Compound  Case  Functional  Remark  Reaction energy per added molecule (from 0 to 0.7 per nm²) [eV]  Reaction energy per added molecule (from 0.7 to 1.3 per nm²) [eV]  Reaction energy per added molecule (from 1.3 to 2 per nm²) [eV]  Reaction energy per added molecule (from 2 to 2.7 per nm²) [eV]
bare Cu(111)  inhibitor layer of trichloro(propyl)silane (bound by Si(nPr)Cl3 → SiC3H7Cl2* + Cl*), 1.48 nm² cell  r2SCAN+rVV10  this method missed its lab check on layers' densities and losses  -1.51  -1.68  -1.65  -0.25